Calculated properties

[rVV10] trigonal ordered TaW₀.₅Mo₀.₅Se₄ in P3m1, I_Se (site 1 of 8), substitution level 1/24: ΔE_sub = 0.05 eV
[DFT-LDA] monoclinic MoNiB₂ in P2₁/m, (1 1 0) slab, 11.6 Å thick: work function = 5.16 eV
[PET-OMat-S (machine-learned potential)] hexagonal ordered Mo₀.₅W₀.₅STe in P6̄m2, neutral S_Te, relative to the pure elements, supercell of 24 atoms (remark: doubtful: it includes the strain energy of another functional's geometry): defect formation enthalpy ΔHf = -1.31 eV
[PBEsol+DMFT] TiCoAl2 in R-3m: computed Eg = 0.00 eV